Simulation summary

Crystal & Symmetry & Functional & Result \\
\hline
Ba$_2$AlIn$_3$O$_8$ & P3, trigonal & MACE-MPA-0 (machine-learned potential) & largest normal-mode wavenumber at the simulation cell's Brillouin-zone center 865.7 1/cm \\
TiSnO$_4$ & Cmmm, orthorhombic & PBEsol & largest normal-mode wavenumber at the simulation cell's Brillouin-zone center 761.0 1/cm \\
Cs2NaLiSe2 & P-4m2 & PBEsol & largest normal-mode wavenumber at the simulation cell's Brillouin-zone center 276.4 1/cm \\
HgIn2Te4 & P-42m & HSE06 & largest normal-mode wavenumber at the simulation cell's Brillouin-zone center 177.3 1/cm \\
vacancy-ordered double perovskite cesium titanium(IV) chloride & - & r2SCAN+D3(BJ) & largest normal-mode wavenumber at the simulation cell's Brillouin-zone center 326.0 1/cm \\
ZrTiTa$_2$Ge$_2$ & I4mm, tetragonal & MACE-MPA-0 (machine-learned potential) & largest normal-mode wavenumber at the simulation cell's Brillouin-zone center 242.8 1/cm \\
BaCaBiSbO$_6$ & R3, rhombohedral & r2SCAN+D3(BJ)-ATM & largest normal-mode wavenumber at the simulation cell's Brillouin-zone center 677.3 1/cm; enthalpy of mixing ΔH$_{mix}$ from the R-3 end members Ca$_2$BiSbO$_6$ and Ba$_2$BiSbO$_6$ 25.70 meV per atom \\
Cs$_2$H$_2$SeS & Pm, monoclinic & PBEsol & largest normal-mode wavenumber at the simulation cell's Brillouin-zone center 2567 1/cm; enthalpy of mixing ΔH$_{mix}$ from the P21/m end members CsHS and CsHSe 2.856 meV per atom \\